PBEsol gives MgFePdPt (Pmma) (Pmma-ordered, unlike-pair fraction 100%) a N(E) within ~0.4 eV of EF of 0.683 states/eV per atom, a spin polarisation near the Fermi level of -60.49 %, a maximum site-projected spin moment of 3.044 Bohr magnetons and a ΔE vs. Pmmm order of -5.151 meV/atom.

WC gives Ti3Ni3GeSi2 (Imm2) (on the lattice of Ti3Pt3GeSi2) a calculated direct gap Eg,dir of 0.723 eV.